The (100) surface of Mn4GaAl5 (space group C2/m) (17.7 Å film) was studied in GGA-PBEsol, where its surface energy σ equals 2.12 J/m². A neutral Sb vacancy (8-fold site) in CuZr2Sb3 (space group P-4m2) (24-atom cell, from the pure elements) was studied in GGA-PBEsol, where its E_f equals 3.50 eV. Silver substituting for palladium (15-fold site) in V₃Pd₄ (space group Cmmm, #65) (on 1 of 16 sublattice sites) was studied in HSE06 hybrid DFT, where its DOS within ~0.4 eV of EF equals 0.687 states/eV per atom. Cu₂ZnIn₂S₅ (space group P1, #1) was studied in CAM-B3LYP, where its theoretical largest eigenvalue gap in the neighborhood of the Fermi level equals 3.913 eV and its theoretical energy of the lowest unoccupied state relative to the highest occupied state equals 3.913 eV. Within MS-PBEl, FeCoAl₂ (space group P4/mmm, #123) is found to have a DOS within ~0.4 eV of EF of 0.795 states/eV per atom, a near-EF spin polarization of -4.94 % and a largest local spin magnetic moment μ_spin of 0.054 μB. The (1 1 0) surface plane of La₂RhSn₄ (space group Amm2, #38) (d_slab = 6.5 Å) was studied in r2SCAN meta-GGA, where its electron affinity (EA) equals 3.74 eV. Within r²SCAN+rVV10, a neutral vacancy on the molybdenum sublattice (next to 3 S and 3 Se) in Mo₂SSe₂Te (space group P3m1, #156) (24 atoms per supercell) is found to have a mean radial displacement of the defect's first coordination shell (positive outward) of 0.028 angstrom and a max. displacement of host atoms of 0.130 angstrom. Within GGA-PBEsol, Fe2Pt9Ag (space group P4/mmm) is found to have an a of 3.886 angstrom and a lattice parameter c of 11.64 angstrom. Within r2SCAN meta-GGA, Cu3AsTe4 (space group Fmm2) is found to have an a of 8.449 angstrom, a lattice constant b of 8.464 angstrom, a lattice parameter c of 11.85 angstrom, a mass density of 6.081 g/cc, a mean nearest-neighbour (NN) spacing of 2.560 angstrom and a mean interatomic distance between arsenic and its 4 nearest neighbouring atoms of 2.695 angstrom. The (11-20) surface plane of Y₅N (space group R-3m, #166) (d_slab = 6.9 Å) was studied in HSEsol, where its work function equals 3.04 eV. Within r2SCAN meta-GGA, Br substituting for Se (site 2 of 5) in KSn2Se4 (space group P1) (1 in 16) is found to have an a of 6.553 angstrom, a lattice constant b of 7.717 angstrom, a lattice parameter c of 10.05 angstrom, a mean distance between the dopant and its 2 nearest neighbours of 2.833 angstrom and a change in cell volume per atom of 1.479 %. Within GGA-PBEsol, Au₃Al₃SeS₅ (space group Cm, #8) (remark: doubtful) is found to have a hole effective mass (harmonic mean over directions) of 0.593 mₑ.